First-principles data

Ba1 Cu1 La1 Te3 [No. 62] by r2SCAN+rVV10 -> mean Ba on-site force constant 55 N/m, mean La on-site force constant 104 N/m, mean Cu on-site force constant 39 N/m, mean Te on-site force constant 83 N/m
Cd2Sn2As3P [C2] by r2SCAN+rVV10 -> mean Cd on-site force constant 90 N/m, mean Sn on-site force constant 168 N/m, mean As on-site force constant 147 N/m, mean P on-site force constant 154 N/m